Calculated properties

r2SCAN+rVV10 with HSE06 band edges predicts that cubic Ca3SnO(110) deposited on cubic PbTe(100) has a VBM of Ca3SnO relative to PbTe of 1.55 eV and a CBM of Ca3SnO relative to PbTe of 1.41 eV.
r2SCAN+rVV10 with HSE06 band edges gives F-43m BeSe(110) on Cmc21 Al4CO4(110) a VBM of BeSe relative to Al4CO4 of 0.748 eV and a CBM of BeSe relative to Al4CO4 of -1.12 eV.
r2SCAN+rVV10 with HSE06 band edges predicts that orthorhombic SrSnO3(001) deposited on tetragonal AlInP2(112) [zincblende (110)] has a VBM of SrSnO3 relative to AlInP2 of -2.98 eV and a CBM of SrSnO3 relative to AlInP2 of -1.59 eV.
r2SCAN+rVV10 with HSE06 band edges gives monoclinic HfS3(001) deposited on rhombohedral Al2O3(01-12) a VBM of HfS3 relative to Al2O3 of 1.25 eV and a CBM of HfS3 relative to Al2O3 of -5.01 eV.
r2SCAN+rVV10 with HSE06 band edges predicts that P-3m1 MgI2(0001) on P-3m1 CaMg2N2(0001) has a VBM of MgI2 relative to CaMg2N2 of -3.16 eV and a CBM of MgI2 relative to CaMg2N2 of -2.32 eV.
r2SCAN+rVV10 with HSE06 band edges predicts that F-43m CdTe(110) on P-3m1 MgBr2(0001) has a VBM of CdTe relative to MgBr2 of 2.49 eV and a CBM of CdTe relative to MgBr2 of -1.68 eV.
r2SCAN+rVV10 with HSE06 band edges predicts that rock-salt LiF(100) deposited on cubic RuS2(100) has a VBM of LiF relative to RuS2 of -3.35 eV and a CBM of LiF relative to RuS2 of 6.75 eV.
r2SCAN+rVV10 with HSE06 band edges gives cubic Rb2O(110) deposited on tetragonal SnO2(110) a VBM of Rb2O relative to SnO2 of 1.81 eV and a CBM of Rb2O relative to SnO2 of 1.70 eV.
r2SCAN+rVV10 with HSE06 band edges gives cubic RuSi(110) deposited on cubic BeS(110) a VBM of RuSi relative to BeS of 2.39 eV and a CBM of RuSi relative to BeS of -0.992 eV.
r2SCAN+rVV10 with HSE06 band edges gives cubic CdSe(100) deposited on rhombohedral LiRhO2(10-14) a VBM of CdSe relative to LiRhO2 of 0.0865 eV and a CBM of CdSe relative to LiRhO2 of -1.91 eV.
r2SCAN+rVV10 with HSE06 band edges gives P63/mmc BN(0001) on P63/m Si3N4(0001), fit 2 a VBM of BN relative to Si3N4 of 0.189 eV and a CBM of BN relative to Si3N4 of -0.0847 eV.
r2SCAN+rVV10 with HSE06 band edges predicts that fluorite CaF2(110) deposited on zinc-blende ZnTe(110) has a VBM of CaF2 relative to ZnTe of -4.38 eV and a CBM of CaF2 relative to ZnTe of 3.08 eV.